1. charge-compensated Y-doped tetragonal HfO2 (P42/nmc) with Y on 6.25% of cation sites and vacancies on 1.56% of O sites, polar-phase (111) in-plane lattice, ε_∥ = +2%, this phase in its lowest-energy epitaxial orientation, single quasirandom Hf30Y2O63 supercell: r²SCAN+rVV10 (remark: the tetragonal cell is distorted, and is tetragonal only on average) mean Born dynamical charge of Y 3.94 e, mean Born dynamical charge of Hf 5.16 e, mean Born dynamical charge of O -2.58 e
2. ZrO2 (polar orthorhombic Pca2₁) doped with Y on 6.25% of the cation sublattice and charge-balanced by vacancies on 1.56% of O sites, (111) epitaxial film, -3% biaxial strain, alloy modeled by one Zr30Y2O63 SQS: r²SCAN+rVV10 mean Born dynamical charge of Y 4.00 e, mean Born dynamical charge of Zr 5.34 e, mean Born dynamical charge of O -2.67 e
3. ZrO2 in the polar orthorhombic Pca2_1 structure with Y replacing 3.12% and Sc replacing 3.12% of the cations, charge-balanced by vacancies on 1.56% of the O sites, σ = 0, single SQS configuration, Zr30YScO63: r²SCAN+rVV10 mean Born dynamical charge of Y 4.01 e, mean Born dynamical charge of Zr 5.34 e, mean Born dynamical charge of Sc 3.84 e, mean Born dynamical charge of O -2.67 e
4. Y,Nb-codoped polar orthorhombic ZrO2 (Pca2₁) with 6.25% Y and 6.25% Nb on the cation sites, (001) epitaxial film, 0% biaxial strain, alloy modeled by one Zr28Y2Nb2O64 SQS: r²SCAN+rVV10 mean Born dynamical charge of Y 4.04 e, mean Born dynamical charge of Zr 5.39 e, mean Born dynamical charge of Nb 6.26 e, mean Born dynamical charge of O -2.68 e
5. yttrium-doped Hf0.5Zr0.5O2, monoclinic P21/c polymorph, 12.5% cation-site substitution, 3.12% of O sites vacant as compensation, polar-phase (001) in-plane lattice, ε_∥ = -2%, this phase in its lowest-energy epitaxial orientation, single quasirandom Hf14Zr14Y4O62 supercell: r²SCAN+rVV10 mean Born dynamical charge of Y 3.96 e, mean Born dynamical charge of Hf 5.12 e, mean Born dynamical charge of Zr 5.18 e, mean Born dynamical charge of O -2.58 e
6. Hf0.5Zr0.5O2 (polar orthorhombic Pca2₁) doped with Y on 6.25% of the cation sublattice and charge-balanced by vacancies on 1.56% of O sites, (111) epitaxial film, 0% biaxial strain, alloy modeled by one Hf15Zr15Y2O63 SQS: r²SCAN+rVV10 mean Born dynamical charge of Y 3.97 e, mean Born dynamical charge of Hf 5.21 e, mean Born dynamical charge of Zr 5.29 e, mean Born dynamical charge of O -2.63 e
7. HfO2 (polar orthorhombic Pca2₁) doped with Y on 12.5% of the cation sublattice and charge-balanced by vacancies on 3.12% of O sites, (001) epitaxial film, 0% biaxial strain, alloy modeled by one Hf28Y4O62 SQS: r²SCAN+rVV10 mean Born dynamical charge of Y 3.94 e, mean Born dynamical charge of Hf 5.13 e, mean Born dynamical charge of O -2.57 e
8. monoclinic (P21/c) ZrO2 where Y and Si occupy 6.25% and 3.12% of the cation sites and compensating vacancies occupy 1.56% of the O sites, σ = 0, single SQS configuration, Zr29Y2SiO63: r²SCAN+rVV10 mean Born dynamical charge of Y 3.94 e, mean Born dynamical charge of Zr 5.25 e, mean Born dynamical charge of Si 3.99 e, mean Born dynamical charge of O -2.61 e
9. Y,Ta-codoped polar orthorhombic HfO2 (Pca2₁) with 6.25% Y and 6.25% Ta on the cation sites, (001) epitaxial film, -2% biaxial strain, alloy modeled by one Hf28Y2Ta2O64 SQS: r²SCAN+rVV10 mean Born dynamical charge of Y 4.02 e, mean Born dynamical charge of Hf 5.22 e, mean Born dynamical charge of Ta 6.19 e, mean Born dynamical charge of O -2.60 e